{"formula": "Al2IrO6", "sg": "#150", "xc": "r²SCAN", "density ρ [g cm⁻³]": 6.69, "energy relative to competing phases [meV per atom]": 85, "cohesive energy per atom [eV atom⁻¹]": 5.57}
{"formula": "ZrNb2C2", "sg": "P-3m1", "xc": "r²SCAN", "density ρ [g cm⁻³]": 7.23, "energy relative to competing phases [meV per atom]": 76, "cohesive energy per atom [eV atom⁻¹]": 7.42, "density of states at the Fermi energy [per eV per atom]": 0.61}
{"formula": "Fe7Ga", "sg": "#139", "xc": "r²SCAN", "density ρ [g cm⁻³]": 8.05, "energy relative to competing phases [meV per atom]": 3, "cohesive energy per atom [eV atom⁻¹]": 4.50, "density of states at the Fermi energy [per eV per atom]": 0.53}
{"formula": "Cr2UO6", "sg": "#162", "xc": "r2SCAN+U", "density ρ [g cm⁻³]": 7.25, "energy relative to competing phases [meV per atom]": -9, "measured": "Cr2UO6 (phase not stated): density = 7.31 g/cm³ (calculated from X-ray cell, powder X-ray diffraction)"}
{"formula": "orthorhombic NaTaO3", "sg": "#62", "xc": "r²SCAN", "density ρ [g cm⁻³]": 7.16, "energy relative to competing phases [meV per atom]": -56, "cohesive energy per atom [eV atom⁻¹]": 6.39, "measured": "density = 7.119 g/cm³ (perovskite type, X-ray cell volume)"}
{"formula": "LaFeGe3", "sg": "#107", "xc": "r²SCAN", "density ρ [g cm⁻³]": 7.13, "energy relative to competing phases [meV per atom]": 32, "cohesive energy per atom [eV atom⁻¹]": 4.49, "density of states at the Fermi energy [per eV per atom]": 0.32}
{"formula": "K2AsP2", "sg": "Fmmm", "xc": "optB86b-vdW", "density ρ [g cm⁻³]": 2.47, "energy relative to competing phases [meV per atom]": 14}
{"formula": "ZrAgIn2", "sg": "P4/mmm", "xc": "r²SCAN", "density ρ [g cm⁻³]": 8.57, "energy relative to competing phases [meV per atom]": -13, "cohesive energy per atom [eV atom⁻¹]": 3.66, "density of states at the Fermi energy [per eV per atom]": 0.35}
{"formula": "MnFeGa2", "sg": "#47", "xc": "r²SCAN", "density ρ [g cm⁻³]": 7.70, "energy relative to competing phases [meV per atom]": 14, "cohesive energy per atom [eV atom⁻¹]": 3.56, "density of states at the Fermi energy [per eV per atom]": 0.27}
{"formula": "Y4GaGe3", "sg": "#25", "xc": "r²SCAN", "density ρ [g cm⁻³]": 5.81, "energy relative to competing phases [meV per atom]": 10, "cohesive energy per atom [eV atom⁻¹]": 4.81, "density of states at the Fermi energy [per eV per atom]": 0.52}
{"formula": "β1-K2UF6", "xc": "r2SCAN+rVV10", "density ρ [g cm⁻³]": 5.30, "energy relative to competing phases [meV per atom]": -25, "cohesive energy per atom [eV atom⁻¹]": 5.16, "measured": "density = 5.123 g/cm³ (β1, single crystal, calculated from X-ray cell, X-ray diffraction)"}
{"formula": "LiCo8Ni23", "sg": "#123", "xc": "r²SCAN", "density ρ [g cm⁻³]": 8.89, "energy relative to competing phases [meV per atom]": 38, "cohesive energy per atom [eV atom⁻¹]": 4.55, "density of states at the Fermi energy [per eV per atom]": 1.15}
{"formula": "MoPt5", "sg": "#12", "xc": "r²SCAN", "density ρ [g cm⁻³]": 19.50, "energy relative to competing phases [meV per atom]": 46, "cohesive energy per atom [eV atom⁻¹]": 5.87, "density of states at the Fermi energy [per eV per atom]": 1.12}
{"formula": "Zr3C2", "sg": "#166", "xc": "OFR2", "density ρ [g cm⁻³]": 6.36, "density of states at the Fermi energy [per eV per atom]": 0.37}
{"formula": "KNd2NbO6", "sg": "#12", "xc": "r2SCAN+rVV10", "density ρ [g cm⁻³]": 5.73, "energy relative to competing phases [meV per atom]": -28}
{"formula": "Ra2Ga2O5", "sg": "#61", "xc": "r²SCAN", "density ρ [g cm⁻³]": 7.32, "energy relative to competing phases [meV per atom]": 44, "cohesive energy per atom [eV atom⁻¹]": 4.98}